Formula, Space group, System, Theory, Result
B-tantalum(V) oxide, No. 15, -, r²SCAN, Wulff shape elongation 1.12; equilibrium morphology flatness 1.07; Wulff area fraction of the main facet family 27 %; average surface energy of the equilibrium crystal shape 1.08 J/m^2; energy of formation of a 5 nm nanocrystal -2.985 eV/atom; sphericity Ψ of the equilibrium particle shape 0.92
As4S4, C2/c, (201) surface, r²SCAN+rVV10, surface energy 0.19 J/m^2